DFT results

DFT (PBE) predicts that GeSiO4 (110) in #20 (5.1 Å thick layer) has an electron affinity of 4.3 eV.